{"compound": "Ir3RhIn4", "space_group": "Im-3m", "method": "r2SCAN+SOC", "remark": "doubtful: the cell and its end members may not have kept one structure", "mixing enthalpy with respect to Pm-3m RhIn and Pm-3m IrIn [meV per atom]": -3.167}